First-principles data

When the recoil ejection of GeF from the surface of pristine Ge(100) in the p(2×2) buckled-dimer reconstruction after an uptake of 6.3 F atoms nm⁻² (kick along the outward normal to the group GeF as a whole, which has 3 Ge-Ge bonds to the surface and whose Ge lies 1.64 Å below the highest atom, 1.28 nm² cell at 0 K) is calculated with r2SCAN (remark: Bader's method divides the host's own bonds unreliably), the QTAIM charge of the kicked Ge atom prior to the kick is 0.66 e and the mean Bader charge on the bonded Ge neighbors before the kick is 0.20 e.